1. the reaction Al(CH3)(Cp)* → Al(CH3)* + (Cp)* on Al/Co-terminated CoAl(110): harmonic transition-state theory on optB88-vdW//rev-vdW-DF2 (remark: the same calculation in rev-vdW-DF2 missed its lab check on barriers; an adsorbate's ring lies on the surface, and has nearly left its metal) decadic logarithm of the forward rate coefficient in s⁻¹ at 200 °C 7.9, decadic logarithm of the forward rate coefficient in s⁻¹ at 300 °C 8.9, decadic logarithm of the forward rate coefficient in s⁻¹ at 400 °C 9.6